PrNbO$_4$ (C2/c) (at 300 K) was studied in r2SCAN, where its κ$_L$ along a in a single 100 nm grain equals 3.1 W m-1 K-1, its lattice thermal conductivity along the b axis within a single 100 nm grain equals 2.4 W m-1 K-1 and its grain-interior phonon thermal conductivity parallel to c at 100 nm grain size equals 3.5 W m-1 K-1. rhombohedral Fe$_3$B$_7$O$_{13}$Cl (at 600 K) was studied in r2SCAN+U, where its κ$_L$ along a in a single 100 nm grain equals 3.7 W m-1 K-1, its lattice thermal conductivity along the b axis within a single 100 nm grain equals 3.7 W m-1 K-1 and its grain-interior phonon thermal conductivity parallel to c at 100 nm grain size equals 3.9 W m-1 K-1. Al2Se2S (C2/m) (at 300 K) was studied in r2SCAN+rVV10, where its κ$_L$ along a in a single 100 nm grain equals 0.59 W m-1 K-1, its lattice thermal conductivity along the b axis within a single 100 nm grain equals 5.6 W m-1 K-1 and its grain-interior phonon thermal conductivity parallel to c at 100 nm grain size equals 3.6 W m-1 K-1. Within r2SCAN+U, CaVF$_4$ (I4$_1$md) (at 300 K) is found to have a κ$_L$ along a in a single 100 nm grain of 4.2 W m-1 K-1, a lattice thermal conductivity along the b axis within a single 100 nm grain of 4.2 W m-1 K-1 and a grain-interior phonon thermal conductivity parallel to c at 100 nm grain size of 5.8 W m-1 K-1. Within r2SCAN, double perovskite Sr$_2$DyRuO$_6$ (at 600 K) is found to have a κ$_L$ along a in a single 100 nm grain of 1.6 W m-1 K-1, a lattice thermal conductivity along the b axis within a single 100 nm grain of 1.5 W m-1 K-1 and a grain-interior phonon thermal conductivity parallel to c at 100 nm grain size of 1.6 W m-1 K-1. stillwellite-type LaSiBO$_5$ (P3$_1$) (at 300 K) was studied in r2SCAN, where its κ$_L$ along a in a single 100 nm grain equals 2.0 W m-1 K-1, its lattice thermal conductivity along the b axis within a single 100 nm grain equals 2.0 W m-1 K-1 and its grain-interior phonon thermal conductivity parallel to c at 100 nm grain size equals 4.2 W m-1 K-1. Na$_2$HPO$_3$ (P2$_1$/c) (at 300 K) was studied in r2SCAN, where its κ$_L$ along a in a single 100 nm grain equals 1.7 W m-1 K-1, its lattice thermal conductivity along the b axis within a single 100 nm grain equals 1.4 W m-1 K-1 and its grain-interior phonon thermal conductivity parallel to c at 100 nm grain size equals 1.8 W m-1 K-1. Within r2SCAN+rVV10, Ba2ZnSi2S7 (C2/c) (at 300 K) is found to have a κ$_L$ along a in a single 100 nm grain of 1.3 W m-1 K-1, a lattice thermal conductivity along the b axis within a single 100 nm grain of 1.0 W m-1 K-1 and a grain-interior phonon thermal conductivity parallel to c at 100 nm grain size of 1.4 W m-1 K-1. stannite Cu$_2$MnSnS$_4$ (at 300 K) was studied in r2SCAN, where its κ$_L$ along a in a single 100 nm grain equals 3.2 W m-1 K-1, its lattice thermal conductivity along the b axis within a single 100 nm grain equals 3.2 W m-1 K-1 and its grain-interior phonon thermal conductivity parallel to c at 100 nm grain size equals 2.8 W m-1 K-1. Within r2SCAN, Li$_2$EuGeS$_4$ (I$\bar{4}$2m) (at 600 K) is found to have a κ$_L$ along a in a single 100 nm grain of 1.1 W m-1 K-1, a lattice thermal conductivity along the b axis within a single 100 nm grain of 1.1 W m-1 K-1 and a grain-interior phonon thermal conductivity parallel to c at 100 nm grain size of 0.95 W m-1 K-1. Within r2SCAN+U, MnGa$_4$O$_8$ (C2/m) (at 300 K) is found to have a κ$_L$ along a in a single 100 nm grain of 5.4 W m-1 K-1, a lattice thermal conductivity along the b axis within a single 100 nm grain of 17 W m-1 K-1 and a grain-interior phonon thermal conductivity parallel to c at 100 nm grain size of 6.8 W m-1 K-1. Within r2SCAN, ZnInON (Pmc2$_1$) (at 600 K) is found to have a κ$_L$ along a in a single 100 nm grain of 9.0 W m-1 K-1, a lattice thermal conductivity along the b axis within a single 100 nm grain of 5.9 W m-1 K-1 and a grain-interior phonon thermal conductivity parallel to c at 100 nm grain size of 6.8 W m-1 K-1. Within r2SCAN, Ca$_2$MnWN$_4$ (Pmn2$_1$) (at 300 K) is found to have a κ$_L$ along a in a single 100 nm grain of 6.0 W m-1 K-1, a lattice thermal conductivity along the b axis within a single 100 nm grain of 3.8 W m-1 K-1 and a grain-interior phonon thermal conductivity parallel to c at 100 nm grain size of 6.3 W m-1 K-1. Within r2SCAN, Ag$_2$Zn$_2$TeO$_6$ (C2/m) (at 300 K) is found to have a κ$_L$ along a in a single 100 nm grain of 3.3 W m-1 K-1, a lattice thermal conductivity along the b axis within a single 100 nm grain of 3.2 W m-1 K-1 and a grain-interior phonon thermal conductivity parallel to c at 100 nm grain size of 4.4 W m-1 K-1. Within r2SCAN, NaCa2Al2(PO4)2(OH)F4·2H2O (P21/m) (at 600 K) is found to have a κ$_L$ along a in a single 100 nm grain of 1.7 W m-1 K-1, a lattice thermal conductivity along the b axis within a single 100 nm grain of 1.8 W m-1 K-1 and a grain-interior phonon thermal conductivity parallel to c at 100 nm grain size of 1.5 W m-1 K-1. Within r2SCAN, BiSnSbO$_6$ (P$\bar{3}$1c) (at 300 K) is found to have a κ$_L$ along a in a single 100 nm grain of 4.6 W m-1 K-1, a lattice thermal conductivity along the b axis within a single 100 nm grain of 4.6 W m-1 K-1 and a grain-interior phonon thermal conductivity parallel to c at 100 nm grain size of 3.7 W m-1 K-1. As$_2$Te$_3$O$_{11}$ (P$\bar{1}$) (at 300 K) was studied in r2SCAN+rVV10, where its κ$_L$ along a in a single 100 nm grain equals 3.7 W m-1 K-1, its lattice thermal conductivity along the b axis within a single 100 nm grain equals 1.9 W m-1 K-1 and its grain-interior phonon thermal conductivity parallel to c at 100 nm grain size equals 2.4 W m-1 K-1. Within r2SCAN, SrNiC$_2$ (Amm2) (at 300 K) is found to have a κ$_L$ along a in a single 100 nm grain of 6.6 W m-1 K-1, a lattice thermal conductivity along the b axis within a single 100 nm grain of 11 W m-1 K-1 and a grain-interior phonon thermal conductivity parallel to c at 100 nm grain size of 11 W m-1 K-1. Within r2SCAN, Sm$_2$SnS$_5$ (Pbam) (at 600 K) is found to have a κ$_L$ along a in a single 100 nm grain of 1.1 W m-1 K-1, a lattice thermal conductivity along the b axis within a single 100 nm grain of 1.4 W m-1 K-1 and a grain-interior phonon thermal conductivity parallel to c at 100 nm grain size of 1.9 W m-1 K-1. Within r2SCAN+rVV10, KTbS$_2$ (R$\bar{3}$m) (at 300 K) is found to have a κ$_L$ along a in a single 100 nm grain of 4.5 W m-1 K-1, a lattice thermal conductivity along the b axis within a single 100 nm grain of 4.5 W m-1 K-1 and a grain-interior phonon thermal conductivity parallel to c at 100 nm grain size of 1.7 W m-1 K-1. Within r2SCAN, Ta2Pt3S8 (Pbam) (at 300 K) is found to have a κ$_L$ along a in a single 100 nm grain of 1.6 W m-1 K-1, a lattice thermal conductivity along the b axis within a single 100 nm grain of 1.3 W m-1 K-1 and a grain-interior phonon thermal conductivity parallel to c at 100 nm grain size of 21 W m-1 K-1. InVO(PO$_4$) (P$\bar{1}$) (at 300 K) was studied in r2SCAN+U, where its κ$_L$ along a in a single 100 nm grain equals 3.4 W m-1 K-1, its lattice thermal conductivity along the b axis within a single 100 nm grain equals 4.3 W m-1 K-1 and its grain-interior phonon thermal conductivity parallel to c at 100 nm grain size equals 3.0 W m-1 K-1. FeU2S5 (C2/c) (absolute temperature 300 K) was studied in r2SCAN, where its κ$_L$ along a in a single 100 nm grain equals 1.6 W m-1 K-1, its lattice thermal conductivity along the b axis within a single 100 nm grain equals 1.4 W m-1 K-1 and its grain-interior phonon thermal conductivity parallel to c at 100 nm grain size equals 1.9 W m-1 K-1. Cr$_2$ReO$_6$ (P4$_2$/mnm) (at 300 K) was studied in r2SCAN+U, where its κ$_L$ along a in a single 100 nm grain equals 15 W m-1 K-1, its lattice thermal conductivity along the b axis within a single 100 nm grain equals 15 W m-1 K-1 and its grain-interior phonon thermal conductivity parallel to c at 100 nm grain size equals 17 W m-1 K-1.